| formula | symmetry | system | functional | remark | result |
|---|---|---|---|---|---|
| wurtzite-structure GaN containing 4.17 at.% strontium and 4.17 at.% zirconium relative to total cations | - | fully relaxed, one Ga₄₄Sr₂Zr₂N₄₈ SQS, uniform switching through the layered hexagonal (P6_3/mmc) structure | HSE06 on r2SCAN+rVV10 geometries | - | calculated bandgap energy (at the transition state) 2.54 eV |
| Ti₂CN | I4₁/amd | O bound to the C vacancy, 6 Ti adjacent to O, one N atom relocated from its regular position to one of the C sites | r2SCAN meta-GGA | - | net Bader charge of oxygen -1.42 e; Bader atomic volume of oxygen 10.9 Å^3 |
| dried amorphous SiO2, with strained, exposed Si and 1.4 free OH per nm² | - | surface Si atom (bonded to 4 O, and to O of the adsorbate; 1.5 Å below the adsorbate-free surface's top heavy atom) beside intact adsorbed O3, coverage 0.69 per nm² | r2SCAN ΔSCF on r2SCAN+rVV10 geometries | its lab check passed, but had no case like this; one small patch, and a learned potential made the glass; the surface is metastable, as it has a lower form; less sure, as electrons probably drifted into a level that the hole pulls down | Si 2p3/2 binding energy (referenced to the vacuum level of the adsorbate-free surface, calibrated to one measured line) 109.53 eV; Si 2p3/2 core-level shift with respect to the substrate line 0.72 eV; Si 2p3/2 core-level shift from the substrate line (final-state part only) -0.19 eV |
| the gas-phase protolysis HfCl3I + HI → HfCl2I2 + HCl | - | - | transition-state theory with Eckart tunneling on ωB97M-V//ωB97X-D3(BJ) | this method missed its lab check on rates | log10 P_rxn (per collision, T = 100 °C, high-pressure limit) -10.0; log10 P_rxn (per collision, T = 200 °C, high-pressure limit) -8.6; log10 P_rxn (per collision, T = 300 °C, high-pressure limit) -7.7; log10 P_rxn (per collision, T = 400 °C, high-pressure limit) -7.1 |
| loss of a C atom from CCHCHCHCC* to the Rh(100) surface, leaving CCHCHCHC* + C* | - | - | r2SCAN+rVV10//rev-vdW-DF2 | the same calculation in rev-vdW-DF2 missed its lab check | Ea from the adsorbed reactant 1.14 eV |
| m-HfO2 | - | Tc on Hf's site, charge 0, spin 3/2, about C1 symmetry, nucleus: O with 1 Tc at 2.02 Å and 2 Hf at 2.10 to 2.16 Å, 2.02 Å from the atom with the most spin | HSE06 hybrid DFT | - | isotropic ¹⁷O HFCC 0.30 MHz; ¹⁷O anisotropic HFCC A_aniso (A∥ = A_iso + 2A_aniso) 2.82 MHz; e²qQ/h for ¹⁷O -3.87 MHz; electric field gradient asymmetry parameter 0.31; integrated spin magnetization in the atom's Voronoi volume 0.088 electrons; l = 1 component of the spin population in the atom's PAW sphere 0.044 electrons |
| fluorite CaF₂ | - | Hᵢ, total magnetic moment 0 μB for q = +1 and 1 μB for q = 0 | DD-r2SCAN | one charge is never the lowest (negative U); such values missed their lab check | Franck–Condon energy EFC in final charge state +1, from the ground-state geometry of initial charge state 0 6.72 eV |
| an extra Mo atom in hydrogenated amorphous silicon carbonitride (SiCN:H) with 21% H | - | charge 0, mean over cells | HSE06 on r2SCAN geometries | not checked against measurements; the glass is a bond-switching model; the guest binds to a flaw of the glass in some cells; a lower path may be missing; the glass settles at the lowest site, which raises the barrier | diffusion barrier for 10 Å of travel starting at the global-minimum site 5.69 eV |